InSn2As (213) [I-42d] by r2SCAN+rVV10 → specific surface energy 0.7 J m-2
DyYFe4 [F-43m] by DFT (r2SCAN) → volume 16 Å3/atom
Sc5ZrN4 [C2/m] by DFT (r2SCAN) → total magnetic moment per atom 0.0 Bohr magnetons per atom
Hf2GeN [P6_3/mmc], compare: mixture by DFT (LDA) → V_LDA 14.54 Å3/atom, E_f (LDA) -1.357 eV atom⁻¹
CsMnAs [P4/nmm] by r2SCAN+rVV10 → shear modulus 19 GPa, Young's modulus 46 GPa
MgCoGe2 [Cmcm], (001) surface, no spin by DFT (r2SCAN) → work function 4.1 eV
Mg2AuInTe4 [I-42m] by an optimally tuned hybrid (PBE-based) → SR exact-exchange weight from optimal tuning 33.0 %, spread of the Wannier function used for tuning 7.47 Å²
defect chalcopyrite zinc thiogallate by hybrid DFT (HSE06) → calculated smallest direct gap 3.55 eV, calculated fundamental gap including spin–orbit effects 3.51 eV
Hf2Ti3Ge3 [P6_3/mcm] by DFT (r2SCAN) → formation energy from the elements -0.6 eV atom⁻¹
Mg2HgCdSe4 [I-42m], atoms: as cut by G0W0@r2SCAN → calculated electronic energy gap Eg in the G0W0 approximation 2.38 eV
InSb3S6 [Cmc21], no spin by HSE06+D3 → calculated band gap 2.0 eV
BiInO4 [P2/c] by r2SCANh → calculated smallest direct gap 1.08 eV, calculated fundamental gap including spin–orbit effects 1.11 eV, mass density 8.33 g/cm3, formation energy with respect to competing phases 33 meV per atom